Computed values

formula, case, functional, remark, bond cleavage energy at 0 K [eV]
InCl2(NC4H8)(g) dissociating to InCl2(g) and NC4H8(g), ligand: pyrrolidino, ωB97M-V//ωB97X-D3(BJ), not checked against measurements, 2.32
AlCl(PH3)(g) dissociating to AlCl(g) and PH3(g), -, PBE0-D3(BJ)//ωB97X-D3(BJ), not checked against measurements, 0.17
the gas-phase dissociation SiCl2(NH2) → SiCl(NH2) + Cl, -, r²SCAN-D4//ωB97X-D3(BJ), not checked against measurements, 3.00
the gas-phase dissociation PH(iPr) → P(iPr) + H, -, B2GP-PLYP-D3(BJ)//ωB97X-D3(BJ), not checked against measurements, 3.15